Calculated properties

Cl/Ge(001)-(2×1), reaction SiH2(g) + Cl* → SiH2Cl* (insertion in a surface bond) at a surface Sn atom next to Ge, periodic surface cell, 2.56 nm² | r²SCAN+rVV10 (remark: not checked against measurements; a lower path may exist) | activation barrier (from the adsorbed state): 0.21 eV | reverse barrier: 1.61 eV